cubic perovskite SrFeO3 [Pm-3m] / PBEsol+DMFT / largest screened d-shell local moment in the paramagnetic phase: 3.706 μ_B / maximum equal-time d-shell moment: 3.872 μ_B